First-principles data

Compound; Symmetry; Case; Theory; Remark; Hf 4f EB(defective) − EB(pristine) in the initial-state picture for an atom 2.7 Å from the defect centre [eV]; Hf 4f EB(defective) − EB(pristine) in the initial-state picture for an atom 2.8 Å from the defect centre [eV]; Hf 4f EB(defective) − EB(pristine) in the initial-state picture for an atom 4.0 Å from the defect centre [eV]
monoclinic hafnium oxide; P2_1/c; Ba_{Hf}-S_{O} pair, charge state -2, at the O site coordinated by 3 Hf at 2.04–2.14 Å; r2SCAN; "such values missed their lab check, which had only other elements; the frozen core may make Hf's shifts 10 to 20% too large"; -0.50; -0.47; -0.36